Calculated properties

## SnP2S6 (space group R3)
r²SCAN results
total magnetic moment per atom: 0.00 μB/atom

## RbScCl2F2 (space group P4/mmm)
r²SCAN results
total magnetic moment per atom: 0.00 μB/atom

## AgO (space group Cccm)
r²SCAN+rVV10 results
total magnetic moment per atom: 0.00 μB/atom

## Ca4RuRh2H12 (space group I4/mmm)
r²SCAN results
total magnetic moment per atom: 0.00 μB/atom

## Ni3Hg2S2 (space group R-3m)
r²SCAN results
total magnetic moment per atom: 0.00 μB/atom

## LiGeCl3 (space group R3c)
r²SCAN results
total magnetic moment per atom: 0.00 μB/atom

## α-ZnCl2
r²SCAN results
total magnetic moment per atom: 0.00 μB/atom

## BaI2Cl4 (space group I4/mmm)
r²SCAN results
total magnetic moment per atom: 0.00 μB/atom